DFT results

Compound, Symmetry, Case, Functional, Result
tetragonal WMoCuAl5, P4/mmm, "Hf dopant on a Mo site (Hf_Mo), site fraction 1/4", DFT-PBE, electronic density of states near the Fermi level (within about 0.4 eV) 0.263 states/eV per atom
orthorhombic In4AsN2Sb, Pmm2, -, DFT (LDA), enthalpy of formation 0.02 eV atom⁻¹
In, I4/mmm, "(100) surface, 13.4 Å film", DFT-PBEsol, electronic density of states near the Fermi level (within about 0.2 eV) 0.462 states/eV per atom
orthorhombic Sb2SeSI2, Pmc21, -, TPSS, calculated VBM–CBM gap 1.39 eV